Computed values

At the rVV10 level, ZrSn3S3Se5 [P3m1] shows a shear modulus (Hill average) of 18.95 GPa, a Young's modulus (Hill average) of 48.20 GPa, an elastic constant C11 of 104.0 GPa, an elastic constant C12 of 28.93 GPa and an elastic constant C13 of 16.17 GPa. At the GGA-PBEsol level, ZnGa$_{2}$HfN$_{4}$ [I$\bar{4}$2m] shows a shear modulus (Hill average) of 67.26 GPa, a Young's modulus (Hill average) of 178.4 GPa, an elastic constant C11 of 217.7 GPa, an elastic constant C12 of 142.5 GPa and an elastic constant C13 of 143.7 GPa. At the PET-MAD-S 1.6 (machine-learned potential) level, Ac$_{2}$Lu$_{2}$Te$_{3}$S$_{3}$ [Cm] shows a shear modulus (Hill average) of 25.88 GPa, a Young's modulus (Hill average) of 66.73 GPa, a highest zone-centre vibration of the computed cell of 281.4 cm⁻¹, an energy of mixing from AcLuS3 and AcLuTe3 in the Cmcm structure of 45.57 meV/atom, a Poisson's ratio (Hill average) of 0.289 and a longitudinal speed of sound in a polycrystal of 3.483 km/s. At the PET-OMat-S (machine-learned potential) level, K$_{2}$TeO$_{4}$ [I4/mmm] shows a shear modulus (Hill average) of 38.18 GPa, a Young's modulus (Hill average) of 94.77 GPa, an elastic constant C11 of 180.3 GPa, an elastic constant C12 of 19.19 GPa, an elastic constant C13 of 23.77 GPa and an elastic constant C33 of 84.77 GPa. According to PET-MAD-S 1.6 (machine-learned potential), In$_{2}$Ga$_{2}$PSb$_{3}$ [P3m1] has a shear modulus (Hill average) of 24.29 GPa, a Young's modulus (Hill average) of 62.43 GPa, an elastic constant C11 of 79.41 GPa, an elastic constant C12 of 33.71 GPa, an elastic constant C13 of 26.54 GPa and an elastic constant C33 of 105.5 GPa. According to GGA-PBEsol, Ag$_{2}$ZnSiSe$_{4}$ [Pmn2$_{1}$] has a shear modulus (Hill average) of 18.19 GPa, a Young's modulus (Hill average) of 49.45 GPa, a highest zone-centre vibration of the computed cell of 419.1 cm⁻¹, a Poisson's ratio (Hill average) of 0.359, a longitudinal speed of sound in a polycrystal of 3.869 km/s and a transverse speed of sound in a polycrystal of 1.813 km/s. According to PET-OMat-S (machine-learned potential), Sc$_{3}$ZrTi$_{2}$Co$_{6}$ [Cmmm] has a shear modulus (Hill average) of 51.61 GPa, a Young's modulus (Hill average) of 135.9 GPa, a highest zone-centre vibration of the computed cell of 292.4 cm⁻¹, an energy of mixing from ScTiCo2 and ScZrCo2 in the P4/mmm structure of 10.10 meV/atom, a Poisson's ratio (Hill average) of 0.316 and a longitudinal speed of sound in a polycrystal of 5.519 km/s. At the GFN1-xTB (tight binding) level, InAl$_{2}$P$_{2}$As [I$\bar{4}$m2] shows a shear modulus (Hill average) of 27.43 GPa, a Young's modulus (Hill average) of 72.60 GPa, an elastic constant C11 of 111.7 GPa, an elastic constant C12 of 42.25 GPa, an elastic constant C13 of 57.63 GPa and an elastic constant C33 of 80.75 GPa. According to PET-OMat-S (machine-learned potential), SrRu$_{3}$Ga$_{2}$ [P6/mmm] has a shear modulus (Hill average) of 45.87 GPa, a Young's modulus (Hill average) of 122.8 GPa, an elastic constant C11 of 157.8 GPa, an elastic constant C12 of 100.2 GPa, an elastic constant C13 of 102.0 GPa and an elastic constant C33 of 237.3 GPa. At the rigid-ion Morse (force field) level, TiSiO$_{4}$ [I$\bar{4}$] shows a shear modulus (Hill average) of 34.40 GPa, a Young's modulus (Hill average) of 93.33 GPa, an elastic constant C11 of 132.7 GPa, an elastic constant C12 of 96.51 GPa, an elastic constant C44 of 52.79 GPa and a Poisson's ratio (Hill average) of 0.357. According to PET-OMat-S+D3(BJ) (machine-learned potential), Lu$_{2}$H$_{2}$ClI$_{3}$ [P3m1] has a shear modulus (Hill average) of 18.12 GPa, a Young's modulus (Hill average) of 45.36 GPa, an elastic constant C11 of 96.86 GPa, an elastic constant C12 of 22.96 GPa, an elastic constant C13 of 7.88 GPa and an elastic constant C33 of 37.28 GPa. According to SevenNet-l3i5 (machine-learned potential), La2CuO2 [I4/mmm] has a shear modulus (Hill average) of 16.43 GPa, a Young's modulus (Hill average) of 44.85 GPa, an elastic constant C11 of 105.5 GPa, an elastic constant C12 of 56.51 GPa, an elastic constant C13 of 36.37 GPa and an elastic constant C33 of 60.44 GPa. At the PET-OMat-S (machine-learned potential) level, BaRh2Cd [R-3m] shows a shear modulus (Hill average) of 19.44 GPa, a Young's modulus (Hill average) of 52.35 GPa, an elastic constant C11 of 143.4 GPa, an elastic constant C12 of 73.15 GPa, an elastic constant C13 of 15.57 GPa and an elastic constant C33 of 71.63 GPa. According to PET-OMat-S (machine-learned potential), VWP$_{2}$ [P$\bar{3}$m1] has a shear modulus (Hill average) of 133.3 GPa, a Young's modulus (Hill average) of 323.8 GPa, an elastic constant C11 of 278.5 GPa, an elastic constant C12 of 103.1 GPa, an elastic constant C13 of 140.9 GPa and an elastic constant C33 of 420.0 GPa. At the GGA-PBEsol level, SrCdH$_{2}$O$_{2}$F$_{2}$ [Pm] shows a shear modulus (Hill average) of 21.37 GPa, a Young's modulus (Hill average) of 58.08 GPa, a Poisson's ratio (Hill average) of 0.359, a longitudinal speed of sound in a polycrystal of 4.680 km/s and a transverse speed of sound in a polycrystal of 2.196 km/s. At the MACE-MPA-0 (machine-learned potential) level, Zr$_{3}$NbZn$_{2}$ [P4/mmm] shows a shear modulus (Hill average) of 38.34 GPa, a Young's modulus (Hill average) of 102.1 GPa, an elastic constant C11 of 148.1 GPa, an elastic constant C12 of 101.2 GPa, an elastic constant C13 of 76.79 GPa and an elastic constant C33 of 118.0 GPa.